hydrogen-terminated silicon (110) with one hydrogen atom on every surface atom, band of the symmetric C-H stretch of CH3 bonded to Si (3 modes per cell) at the reacting site after the step Si-H* + SiMe3(NMe2) → Si-SiMe3* + HNMe2, 1.3 nm² supercell; PBEsol (remark: the product may have lower forms); intensity-weighted band center in the harmonic approximation: 2942 1/cm